Computed values

At the RPBE//rev-vdW-DF2 level, CF₂O* → CF₂* + O* on Pt(111) shows an energy of the activated complex relative to the reactant in the gas phase of 2.10 eV. At the LAK on r²SCAN geometries level, an In atom (bonded to 4 O and 1 H; to 5 O without the defect; 1.35 Å from the defect) at an O vacancy with one H 2.1 Å away (charge -1; as H on metal; the missing O was bonded to 2 In, 1 Ga and 1 Zn; the metals nearest to the vacant site are In at 1.3 Å, In at 2.1 Å, Ga at 2.3 Å, Zn at 2.7 Å and Ga at 3.4 Å) in a-InGaZnO₄ cooled at a rate of 3 × 10¹² K/s (remark: such values missed their lab check, which had only other elements; a learned potential made the glass; metals trap two of the electrons, and in HSE06 such forms are almost never as stable as charge +1) shows a ¹¹⁵In nuclear quadrupole coupling constant (C_Q) of 266 MHz. According to harmonic transition-state theory on rev-vdW-DF2, the elementary step *CH₃I → *CH₃ + *I on the Ni/Si-terminated (010) facet of NiSi in the cell setting with b < a < c (remark: this method missed its lab check on barriers) has a log10(k_f/s⁻¹) at 200 °C of 5.5, a log10(k_f/s⁻¹) at 300 °C of 6.6, a log10(k_f/s⁻¹) at 400 °C of 7.5, a log10 k_b (s⁻¹ per site, unit coverages) at 300 °C of -8.4 and a reactive sticking coefficient at 300 °C (log10) of -3.0. At the r²SCAN + T-matrix and Boltzmann transport level, Mn on Si's site in diamond cubic Si (space group Fd-3m) (charge +1, 2 unpaired electrons, no free-carrier scattering) (remark: this method missed its lab check on dopants that give free carriers; leaves out scattering by the defect's spin or reorientation; rough, as it's largely extrapolated to long waves) shows a phonon heat conductivity for 1 × 10²¹ defects per cubic centimeter at 300 K of 28.2 W m-1 K-1. According to rev-vdW-DF2, NiCl* on O-precovered Ni-terminated δ-Ni₂Si(100) (cell axes ordered b < a < c, 9.6 O per nm²) (1.05 nm² of surface per periodic cell) (remark: the surface itself rearranges; the layer rearranges into a lower form than its reference; the layer has a lower arrangement that the search missed; may include a further rebuilding of the surface) has a net QTAIM charge on the adsorbate of 0.20 e, a change in work function due to adsorption of -0.13 eV and a harmonic ν_max of the adsorbate of 330 cm⁻¹. At the HSE06 ΔSCF on r²SCAN+rVV10 geometries level, an N atom (bonded to 2 C and Hf, and to Ga of the surface) of intact adsorbed HfCp(NMe2)3 on GaAs(110) (clean surface) (θ = 0.74 nm⁻²) (remark: its lab check passed, but had no case like this) shows a N 1s binding energy (referenced to the vacuum level of the adsorbate-free surface, calibrated to one measured line) of 403.51 eV. According to TASK on r²SCAN geometries, Ta_Sn-doped Zn₂SnO₄ (P₄₁₂₂) at 6.25% Sn-site occupancy, 7.7×10²⁰ cm⁻³ (periodic neutral impurities, r2SCAN lattice of the undoped host, spin-orbit coupling neglected) (remark: not checked against measurements) has a Fermi energy measured from the bottom of the conduction band in the dopant-free host with as many added electrons and a uniform neutralizing background of 0.893 eV. According to r²SCAN+rVV10, layered hexagonal AlN doped with 8.33 cat% Fe, held flat (0 GPa, Al₄₄Fe₄N₄₈ quasirandom supercell, single configuration) (remark: not checked against measurements) has an energy relative to the wurtzite phase of 208.1 meV per formula unit. At the r2SCAN meta-GGA level, the (Vac_C + Be_C) complex in C (space group Fd3̄m) (energetically preferred configuration in each charge state) shows a V_rel (q = -1, E_F = VBM) of 0.8 Å^3, a ΔV_rel (q = -1, E_F = E_C) of 0.0 Å^3, a lower bound over defect orientations of the formation energy change per unit tensile biaxial strain in the (001) plane, charge -1, Fermi level at VBM of -53 meV/%, a biaxial strain coefficient of the defect formation energy ((001) plane, tensile positive), highest value over all orientations, charge state -1, Fermi energy at the valence-band edge of -20 meV/%, a rate of change of the formation energy with uniaxial-stress tensile strain along [110], q = -1, Fermi energy at the valence band edge, lowest value over orientations of -139 meV/% and a formation energy change per unit tensile strain under [110] uniaxial stress, highest value over orientations, q = -1, E_F at the valence band maximum of 87 meV/%. According to HSE06-D3(BJ)//r²SCAN+rVV10, the reaction CH3* + H* → CH4(g) (recombinative desorption) at two bonded surface atoms (In-CH3 and Sb-H) on otherwise unpassivated InSb(110) surface (cell cross-section 1.80 nm² parallel to the surface) (remark: r2SCAN+rVV10 missed its lab check on barriers) has a barrier height of 1.42 eV and a reverse barrier from the adsorbed products of 2.28 eV. According to HISS, V_S with NH added near the interface between amorphous Al₂O₃ and monolayer MoS₂ (1.5 Å from interface 1, on the MoS₂ monolayer side) (remark: one site in one model; not checked against measurements) has an E_b (positive if bound) relative to an isolated NH radical at fixed charge 0 of 6.20 eV, a binding energy (positive if bound) relative to a free NH radical (Fermi level at mid-gap of monolayer MoS2) of 6.20 eV and a binding energy (positive if bound) relative to a free NH radical (Fermi level at the CBM of monolayer MoS2) of 5.02 eV. At the transition-state theory on RPBE with r²SCAN+rVV10's prefactor level, a single Mn adatom on Mo(211) (remark: the same calculation in r2SCAN+rVV10 missed its lab check on barriers) shows a per-path rate constant for hopping in the lowest-barrier direction at 25 °C of 8.3e+06 s⁻¹, a per-path rate constant for hopping in the lowest-barrier direction at 100 °C of 1.1e+08 s⁻¹, a per-path rate constant for hopping in the lowest-barrier direction at 250 °C of 2e+09 s⁻¹ and a per-path rate constant for hopping in the lowest-barrier direction at 400 °C of 9.8e+09 s⁻¹.